non-crystalline In–Ga–Zn oxide with [In]:[Ga]:[Zn] = 10:1:1, O atom (bonded to 3 In; 3.94 Å from the defect) at interstitial H (charge +1; as a hydroxyl; nearest metals Zn at 2.2 Å, In at 2.5 Å, In at 2.6 Å, In at 2.7 Å and In at 2.9 Å) | r2SCAN (remark: not checked against measurements; a learned potential made the glass; without the cell's charged background, about 0.2 eV higher per unit of positive charge; with the core hole its sign may differ) | initial-state ΔBE(O 1s) vs. the O mean in the defect-free film: -0.59 eV | O 1s binding energy shift in the initial-state approximation, relative to the same atom without the defect: 0.15 eV
baddeleyite-type HfO2, Ni at an interstitial site, charge +2, atom: Hf with 7 O at 2.04 to 2.20 Å, 3.0 Å from the defect | HSE06 ΔSCF on r2SCAN geometries (remark: such values missed their lab check, which had only other elements; the frozen core may make Hf's shifts 10 to 20% too large) | Hf 4f core-electron binding energy shift (ΔCEBE) relative to the pristine lattice: 0.63 eV